Q: What does HSE06 on r2SCAN geometries give for an O atom (bonded to 3 In and 1 Ga; 3.97 Å from the defect) at an O vacancy holding one H (charge +1; as H on metal; the missing O was bonded to 2 In and 1 Zn; nearest metals Zn at 1.8 Å, In at 2.0 Å, In at 2.3 Å, In at 3.3 Å and Zn at 3.5 Å) in amorphous mixed oxide of indium, gallium and zinc in the atomic proportions 2:1:3 (remark: such values missed their lab check; a learned potential made the glass)?
A: The C_Q (e²qQ/h) of ¹⁷O is 2.84 MHz.

Q: What does HSE06 on r2SCAN geometries give for an O atom (neighbours Ga at 1.84 Å (which has 4 O), Zn at 1.91 Å (4 O), Zn at 2.01 Å (3 O); 3.02 Å from the defect) at interstitial H (charge -1; as H on metal; nearest metals Zn at 1.7 Å, Zn at 1.8 Å, Ga at 3.3 Å, In at 3.5 Å and In at 3.6 Å) in low-density a-InGaZnO4 model with ρ = 5.24 g·cm⁻³ (remark: such values missed their lab check; a learned potential made the glass; usually not the lowest form at this charge; includes a lasting rearrangement of the glass)?
A: The C_Q (e²qQ/h) of ¹⁷O is 4.30 MHz and the ηQ is 0.40.